First-principles data

With r2SCAN+rVV10, we obtain for trimethylaluminium adsorbed on a full inhibitor layer of aniline (bound by aniline → C6H6N* + ½ H2; 1.9 per nm²) on clean (0001) surface of ruthenium (1.57 nm² supercell) a shortest Al–N distance between the molecule and an inhibitor (Al in the molecule, N in the inhibitor) of 2.00 Å, a z-position of the precursor Al relative to the top heavy atom of the undisturbed layer of 1.6 Å and a net QTAIM (Bader) charge of the adsorbed species of 0.01 e.
Calculations on the short-circuited Zr(0001)/Pca2_1-Hf0.5Zr0.5O2(001)/Zr(0001) heterostructure (8 cation monolayers, chemically ordered, hcp Zr epitaxially strained to the ferroelectric, atomically sharp interfaces, monodomain, P referenced to the Fm-3m fluorite phase) with LDA on r2SCAN+rVV10 geometries (remark: not checked against measurements; the electrode is strained by up to 6.6%; an electrode reconstructed) yield an electric field across the film thickness (negative when opposing the polarisation) of 2.5 MV/cm.